Computed values

r2SCAN+rVV10 run on PbCuO2Cl in Cmcm, No. 63 finished: shear modulus = 23 GPa, Young's modulus = 61 GPa